| Crystal | Symmetry | Method | Calculated smallest direct gap [eV] | Bandgap calculated with spin–orbit coupling (SOC) [eV] |
|---|---|---|---|---|
| triclinic C11H12N2O3S | P-1, no. 2 | HSE06 | 3.70 | 3.66 |